{"compound": "amorphous SiO2 with 4.1 OH per nm²", "system": "band of the Si-O stretch of OH bonded to Si (mixed with the motion of the slab's own bonds; the 3rd highest in wavenumber of 3 such; one mode per cell) at the reacting site after the step O-H* + HfCl4 → O-HfCl3* + HCl, 1.5 nm² cell", "method": "rev-vdW-DF2", "remark": "one small patch, and a learned potential made the glass; the product may have lower forms", "mean length of the stretching bonds [Å]": 1.636}